Computed values

AlCl-covered Ru(0001), cell cross-section 1.02 nm^2 | rev-vdW-DF2 (remark: not checked against measurements; lies above a mixture of thinner and denser layers in rev-vdW-DF2) | average binding energy per adsorbate at 2.9 per nm², with negative meaning bound: -3.15 eV | average binding energy per adsorbate at 3.9 per nm², with negative meaning bound: -3.24 eV | average binding energy per adsorbate at 5.9 per nm², with negative meaning bound: -3.30 eV
NH3-covered Mo(111), cell cross-section 1.2 nm^2 | rev-vdW-DF2 (remark: at best metastable in rev-vdW-DF2) | average binding energy per adsorbate at 10.0 per nm², with negative meaning bound: -0.55 eV